- monoclinic HfO₂ in P2₁/c, #14, Lu_{Hf}-Sn_{Hf} associate, charge +1, spin 1, about C1 symmetry, nucleus: O with 1 Sn at 2.01 Å, 1 Hf at 2.10 Å, 1 O at 2.26 Å and 1 Lu at 2.38 Å, 2.98 Å from the atom with the most spin: HSE06 a_iso(¹⁷O) -19.9 MHz, anisotropic ¹⁷O hyperfine coupling constant b (A∥ = a + 2b) -28.0 MHz, ¹⁷O nuclear quadrupole coupling e²Qq/h 6.44 MHz, nuclear quadrupole coupling asymmetry η 0.81, Voronoi spin population of the atom 0.354 electrons, s-projected spin magnetization within the atom's PAW sphere 0.008 electrons